Calculated properties

Crystal, Space group, Case, Theory, Result
Al3InN4, Pm, -, DD-PBE0, calculated maximum bandgap in the neighbourhood of the Fermi energy 3.843 eV; calculated E_LUMO − E_HOMO 3.843 eV
AgAuBiSe3, P21/m, "(010) slab, slab thickness = 6.1 Å", vdW-DF, vacuum work function 4.74 eV